First-principles data

Formula	Symmetry	System	Theory	Remark	Result
TaRuTe4	Pmn21, #31	r2SCAN structure, axes a < b < c	HSE	without dispersion, so weakly bound layers or chains may lie too far apart	product ρλ of resistivity and mean free path (constant mean free path, along a) 20.4 ×10⁻¹⁶ Ω m²; product ρλ of resistivity and mean free path (constant mean free path, along b) 208 ×10⁻¹⁶ Ω m²; product ρλ of resistivity and mean free path (constant mean free path, along c) 204 ×10⁻¹⁶ Ω m²; product ρλ of resistivity and mean free path (constant mean free path, from the conductivity's mean over directions) 51.0 ×10⁻¹⁶ Ω m²
InGaZnO4 (amorphous, low density, 4.75 g/cm³)	-	O atom (bonded to 2 In and 1 Ga at 1.90 to 2.07 Å), defect-free, quenched sample 8	LAK on r2SCAN geometries	such values missed their lab check; a learned potential made the glass	quadrupole coupling C_Q of ¹⁷O 4.94 MHz
hydroxylated α-cristobalite SiO2(101) (4.9 OH/nm², single silanols)	-	etch step (*NH)2(*O)SiF + HCl(g) → (*NH)2SiClF + *OH (HCl breaking the Si-O back bond; NH in place of two of the site's O neighbours), 1.63 nm² cell	r2SCAN+rVV10	-	highest occupied level of the slab (before the step, relative to vacuum) -7.32 eV; lowest unoccupied level of the slab (before the step, relative to vacuum) -1.47 eV; change in the cell's outward dipole (at the transition state, from the surface before the step) -0.36 e Å
β-Si3N4(0001) with 6.0 NH2 and 6.0 NH per nm²	-	reaction N-GaMe2* + NH3 → N-GaMe(NH2)* + CH4 (co-reactant's ligand exchange; following N-H* + GaMe3 → N-GaMe2* + CH4; the grafted Ga is bonded to one N and one NH2 of the surface), 1.50 nm² cell	ωB97M-V//r2SCAN+rVV10 with a CCSD(T) cluster correction	r2SCAN+rVV10 missed its lab check on barriers	activation barrier (from the adsorbed state) 1.77 eV; transition-state energy (relative to the separated reactants) 1.34 eV; reverse barrier (from an intermediate) 2.13 eV
extra Ru atom in fluorosilicate glass (SiOF) with 7% F	-	mean over cells' lowest sites	r2SCAN+rVV10 on r2SCAN geometries	not checked against measurements; the glass is a bond-switching model; inside a band	transition level above valence band (+3/+2) -1.17 eV
aqueous Ge-Sn scission with F⁻ as the etching species (GeH3-SnH3 cluster for GeSn)	-	3 further explicit waters, etchant at 1 mol/L, direct path with no adduct	ωB97M-V/SMD//B3LYP-D4	this method missed its lab check	gas-phase electronic part of the Gibbs energy barrier at 25 °C 30.0 kJ/mol; continuum solvation part of the Gibbs energy barrier at 25 °C 79.0 kJ/mol; zero-point part of the Gibbs energy barrier at 25 °C -9.2 kJ/mol; thermal enthalpy part of the Gibbs energy barrier at 25 °C 1.6 kJ/mol; entropic (-TΔS) part of the Gibbs energy barrier at 25 °C 44.3 kJ/mol
monoclinic HfO2	P21/c	Ti on Hf's site next to a vacancy of O, charge -2, spin 1, on the O site with 4 Hf at a mean 2.20 Å, about C1 symmetry, nucleus: Hf with 7 O at 2.07 to 2.26 Å, 3.39 Å from the atom with the most spin	r2SCAN on HSE06 geometries	hardly checked against measurements for such a metal; the isotropic part lacks core polarization	isotropic ¹⁷⁷Hf hyperfine coupling a 3.66 MHz; axial ¹⁷⁷Hf hyperfine coupling b (A∥ = a + 2b) -0.16 MHz
atomic Si adsorbed on Ru(0001) precovered with 11.8 O per nm²	-	1.02 nm² cell	rev-vdW-DF2	this method missed its lab check on clean surfaces	formation energy (against SiH4(g) and H2(g)) -0.11 eV; change in adsorption energy from the clean surface (positive if weaker) 1.14 eV
gas-phase reaction Ru(EtCp)Et(CO)2 → Ru(EtCp)(CO)2 + Et	-	-	PBE0-D3(BJ)	-	Ru-C distance to the leaving ligand in the reactant 2.148 Å; total Wiberg-Mayer bond order to the leaving ligand 0.69; relaxed force constant of the bond that breaks 185 N/m; Bader charge on the leaving ligand in the reactant -0.20 e; electronic dissociation energy to unrelaxed fragments 265 kJ/mol
SiH3SiHSiH3 adsorbed on the Si-terminated CoSi2(111) surface precovered with 16.1 Si atoms/nm²	-	1.12 nm² cell	rev-vdW-DF2	-	net Bader charge on the adsorbate 0.11 e; work function change on adsorption -0.28 eV; highest harmonic wavenumber of the adsorbate 2157 cm-1
amorphous In-Zn mixed oxide with a molar In-to-Zn ratio of 1:3	-	O atom (bonded to 1 In and 3 Zn; 3.36 Å from the defect) at interstitial H (charge +1; as a hydroxyl; nearest metals Zn at 2.5 Å, In at 2.6 Å, Zn at 2.6 Å, Zn at 2.6 Å and Zn at 2.6 Å)	r²SCAN	not checked against measurements; a learned potential made the glass; without the cell's charged background, about 0.2 eV higher per unit of positive charge; with the core hole its sign may differ	initial-state O 1s binding-energy shift (relative to its element's mean in the defect-free film) 0.28 eV; initial-state O 1s binding-energy shift (relative to the same atom without the defect) 0.24 eV
bare Mo(110)	-	reaction TaCl5 → TaCl4* + Cl* at a full inhibitor layer of aniline (bound by aniline → C6H6N* + ½ H2; 2.6 per nm²), less one molecule per cell,, 1.54 nm² cell	r2SCAN+rVV10	-	Bader charge of the reacting Mo atom at the transition state 0.18 e; Bader charge of the reacting Ta atom at the transition state 1.70 e; Bader charge of the reacting Cl atom at the transition state -0.63 e
ZrCl4 adsorbate on bixbyite Y2O3(111) bearing 3.1 bridging F per nm² from fluorination	-	coverage 0.52 per nm², intact	HSE06-D3//r2SCAN+rVV10	not checked against measurements; partly dissociated, with a bond stretched by over 18%; at best metastable, as a reacted form is lower in r2SCAN+rVV10	adsorption energy (negative if bound) -3.48 eV
bare C54-TiSi2(001)	-	C atom (bonded to H and 2 C; one of 2 alike) of intact adsorbed HfCp(NMe2)3, coverage 0.64 per nm²	PBEsol ΔSCF on r2SCAN+rVV10 geometries	its lab check passed, but had no case like this; the thin slab distorts; the surface is metastable, as it has a lower form; partly dissociated, with a bond stretched by over 18%	core-level C 1s binding energy (from the Fermi level, calibrated to one measured line) 284.33 eV
bare TiN(100) surface	-	reaction MoO2Cl2 → MoO2Cl* + Cl* at a full inhibitor layer of aniline (bound by aniline → C6H6N* + ½ H2; 4.5 per nm²), less one molecule per cell,, 1.78 nm² cell, gas at 10 Pa	transition-state theory on r2SCAN+rVV10	not checked against measurements; with estimated vibrations	Arrhenius activation energy of the reaction from the adsorbed state (400 °C) 0.81 eV; log10 of the prefactor of the reaction from the adsorbed state in s⁻¹ (400 °C) 13.2; log10 of the rate constant of the reaction from the adsorbed state in s⁻¹ (400 °C) 7.2; log10 of the reverse rate constant in s⁻¹ (400 °C) 12.2; log10 of the forward rate per site in s⁻¹, ignoring the reverse reaction (400 °C) 4.2
the gas-phase reaction Rh(Me-amd)3 + H2 → RhH(Me-amd)2 + HMe-amd	-	Me-amd: N,N'-dimethylacetamidinato	ωB97M-V//PBE0-D3(BJ)	not checked against measurements; oxidative addition wasn't searched	activation enthalpy at 298 K (one step, from separated reactants) 85.3 kJ/mol; Gibbs energy of activation at 298 K and 1 bar (one step, from separated reactants) 125 kJ/mol; Gibbs energy of activation at 500 K and 1 bar (one step, from separated reactants) 150 kJ/mol; Gibbs energy of activation at 700 K and 1 bar (one step, from separated reactants) 174 kJ/mol
free-standing α-Al2O3(0001) slab (corundum, R-3c) with 8 cation layers	-	indexed on a 4.8 × 4.8 × 13.0 Å cell, with 2 H2O taken up on each face per 20 Å² cell	r2SCAN+rVV10	not checked against measurements	mean bond length in cation layer 1 (counted from the surface, mean of both faces) 1.821 Å; mean bond length in cation layer 2 (counted from the surface, mean of both faces) 1.900 Å; mean bond length in cation layer 3 (counted from the surface, mean of both faces) 1.900 Å; mean bond length in cation layer 4 (counted from the surface, mean of both faces) 1.898 Å
Si(100)-(2×1), with one F on each dimer atom	-	etch step F2(g) → F (on a further Si and a further Si) + F (on a further Si), with the surface's Si-Si parted (the first reaction of F2 near the Si-O back bond of (*O)2(*SiF)SiF; O inserted in two of its back bonds), 1.18 nm² cell	transition-state theory on RPBE//r2SCAN+rVV10	r2SCAN+rVV10 missed its lab check on barriers; another bond may react more easily; the saddle may be that of another motion	log10 of the rate of crossing the barrier in s⁻¹ (from the gas at 1 Torr, per free site, 25 °C) -0.7; log10 of the rate of crossing the barrier in s⁻¹ (from the gas at 1 Torr, per free site, 250 °C) 1.2; log10 of the rate of crossing the barrier in s⁻¹ (from the gas at 1 Torr, per free site, 600 °C) 2.3
the gas-phase dissociative electron attachment e⁻ + SiBr2I → SiBrI⁻ + Br	-	-	ωB97M-V//ωB97X-D3(BJ)	not checked against measurements	thermochemical threshold energy at 0 K 0.52 eV
AlN in non-crystalline form	-	one Ar atom, at one cell's bottleneck, in a ring of 5 Al and 5 N atoms, centred 1.34 Å from the nearest atom of the undisturbed glass, closest contact Ar to Al 2.21 Å	transition-state theory on r2SCAN+rVV10	not checked against measurements; a learned potential made the glass; bonds of the glass change; a lower path may be missing; uncertain by an order of magnitude or more; a real film may be far more permeable	log10 of the permeability in mol/(m s Pa) (that cell's, dilute gas, 25 °C) -139.5; log10 of the permeability in mol/(m s Pa) (that cell's, dilute gas, 200 °C) -93.2; log10 of the permeability in mol/(m s Pa) (that cell's, dilute gas, 400 °C) -69.8
the gas-phase reaction TiCl3(NHEt) → TiHCl3 + HN=CHMe	-	-	transition-state theory on PBE0-D3(BJ)	not checked against measurements; the saddle lies below the separated products	log10 of the high-pressure rate constant in s⁻¹ (200 °C) -8.3; log10 of the high-pressure rate constant in s⁻¹ (300 °C) -4.6; log10 of the high-pressure rate constant in s⁻¹ (400 °C) -1.9
bare TiN(100) versus amorphous SiO2 with 4.1 OH per nm²	-	initial uptake of dicarbonyl(methylcyclopentadienyl)(nitrosyl)molybdenum after the inhibitor butanethiol (100 Pa; a layer with a one-molecule gap in each cell wherever it stays), precursor at 10 Pa	transition-state theory on rev-vdW-DF2//r2SCAN+rVV10 (no better than guessing on published processes)	this method missed its lab check on sticking probabilities; first steps on ideal surfaces, not a film's selectivity; one patch of a glass that a learned potential made; the slab has a lower form; this approach missed its lab check on selectivity; uptake on TiN(100) is rough	log10 of the uptake rate on TiN(100) over that on SiO2 (150 °C) -13.9
bare W(110)	-	reaction MoCl5 → MoCl4* + Cl* at a full inhibitor layer of CF3COOH (bound by CF3COOH → C2OF3* + O* + ½ H2; 3.4 per nm²), less one molecule per cell,, 1.48 nm² cell	optB88-vdW//r2SCAN+rVV10	not checked against measurements	reaction energy (from the separated reactants to the adsorbed products) -2.70 eV
amorphous Ga-Zn mixed oxide with a molar Ga-to-Zn ratio of 2:1	-	Ga atom (bonded to 4 O; 2.64 Å from the defect) at an O vacancy (charge +2; the missing O was bonded to 3 Ga; nearest metals Ga at 2.4 Å, Ga at 2.5 Å, Ga at 2.6 Å, Ga at 2.8 Å and Zn at 3.0 Å)	HSE06 on r2SCAN geometries	such values missed their lab check; a learned potential made the glass; includes a lasting rearrangement of the glass	quadrupole coupling C_Q of ⁷¹Ga 22.9 MHz